ordered Hf0.5Zr0.5N (P4/mmm, No. 123), neutral point defect Vac_Zr, +1% biaxial strain in the (001) plane, 32-atom supercell | DFT-PBEsol | density of states within about 0.4 eV of the Fermi level: 0.310 states/eV per atom
ordered GaAs0.2Sb0.8 (R3m, No. 160), point defect Te_Sb (site 1 of 4), doped with 25% tellurium | DFT-PBE | density of states within about 0.4 eV of the Fermi level: 0.251 states/eV per atom
1T-PtTe2 | rVV10 | density of states within about 0.4 eV of the Fermi level: 0.432 states/eV per atom
Ni3S4 (Fd-3m, No. 227) | WC | density of states within about 0.4 eV of the Fermi level: 0.603 states/eV per atom
ordered Ta0.4Nb0.6N (P-6m2, No. 187), neutral point defect Vac_Nb (site 1 of 2), 40-atom supercell | DFT-PBE | density of states within about 0.4 eV of the Fermi level: 0.235 states/eV per atom
NiCo2S4 (I4_1/amd, No. 141) | DFT-r2SCAN | density of states within about 0.4 eV of the Fermi level: 0.517 states/eV per atom
NiAs-type ZrTe, (11-20) face, d_slab = 7.4 Å | DFT-PBEsol | density of states within about 0.4 eV of the Fermi level: 0.676 states/eV per atom
Pt3PdGe2Si2 (Pm, No. 6), point defect As_Si (next to 1 Pd and 5 Pt), doped with 25% arsenic | WC | density of states within about 0.4 eV of the Fermi level: 0.299 states/eV per atom